Computed values

Task: estimate the AFQMC on cohesion (with the RPA's size correction) result for AlIn$_2$AsS$_3$ [No. 8].
Answer: cohesive energy by AFQMC 3.702 eV per atom and share of the cohesive energy that comes from correlation 41 %

Task: estimate the AFQMC on cohesion (with the RPA's size correction) result for BeZnSe$_2$ [No. 122].
Answer: cohesive energy by AFQMC 3.465 eV per atom and share of the cohesive energy that comes from correlation 34 %

Q: What does AFQMC on cohesion (with the RPA's size correction) give for Ag2BeSiS4 [I-4]?
A: The cohesive energy by AFQMC is 3.972 eV per atom and the share of the cohesive energy that comes from correlation is 40 %.

Task: estimate the AFQMC on cohesion (with the RPA's size correction) result for BaSiN2 [Cmce].
Answer: cohesive energy by AFQMC 5.44 eV per atom and share of the cohesive energy that comes from correlation 41 %

Q: What does AFQMC on cohesion (with the RPA's size correction) give for Al$_2$MgO$_4$ spinel [No. 227]?
A: The cohesive energy by AFQMC is 6.16 eV per atom and the share of the cohesive energy that comes from correlation is 29 %.
Measurements on Al2MgO4 (Fd-3m) find a cohesive energy of 6.101 eV per atom.

Q: What does AFQMC on cohesion (with the RPA's size correction) give for alpha-AlNaO$_2$?
A: The cohesive energy by AFQMC is 5.40 eV per atom and the share of the cohesive energy that comes from correlation is 31.9 %.

Task: estimate the AFQMC on cohesion (with the RPA's size correction) result for CuMg2InS4 [I-42m].
Answer: cohesive energy by AFQMC 3.85 eV per atom and share of the cohesive energy that comes from correlation 36 %

Q: What does AFQMC on cohesion (with the RPA's size correction) give for BeCu$_2$GeSe$_4$ [No. 82]?
A: The cohesive energy by AFQMC is 3.654 eV per atom and the share of the cohesive energy that comes from correlation is 46 %.

Q: What does AFQMC on cohesion (with the RPA's size correction) give for ZB InP?
A: The cohesive energy by AFQMC is 3.39 eV per atom and the share of the cohesive energy that comes from correlation is 48 %.
As measured, InP (F-43m) has a cohesive energy of 3.48 eV per atom.

Q: What does AFQMC on cohesion (with the RPA's size correction) give for YTeBr [Pmmn]?
A: The cohesive energy by AFQMC is 4.59 eV per atom and the share of the cohesive energy that comes from correlation is 28 %.

Task: estimate the AFQMC on cohesion (with the RPA's size correction) result for Ga$_2$SiTe [No. 122].
Answer: cohesive energy by AFQMC 3.443 eV per atom and share of the cohesive energy that comes from correlation 45 %

Task: estimate the AFQMC on cohesion (with the RPA's size correction) result for cubic perovskite RbGeI$_3$.
Answer: cohesive energy by AFQMC 2.598 eV per atom and share of the cohesive energy that comes from correlation 46 %

Q: What does AFQMC on cohesion (with the RPA's size correction) give for ilmenite KSbO$_3$?
A: The cohesive energy by AFQMC is 4.14 eV per atom and the share of the cohesive energy that comes from correlation is 51 %.

Task: estimate the AFQMC on cohesion (with the RPA's size correction) result for wurtzite GaN.
Answer: cohesive energy by AFQMC 4.609 eV per atom and share of the cohesive energy that comes from correlation 46 %
In the lab, it shows a cohesive energy of 203 kcal/mol (wurtzite).

Task: estimate the AFQMC on cohesion (with the RPA's size correction) result for Na3AsS4 [I-43m].
Answer: cohesive energy by AFQMC 3.26 eV per atom and share of the cohesive energy that comes from correlation 44 %

Q: What does AFQMC on cohesion (with the RPA's size correction) give for AlGaAsP [No. 160]?
A: The cohesive energy by AFQMC is 3.82 eV per atom and the share of the cohesive energy that comes from correlation is 43 %.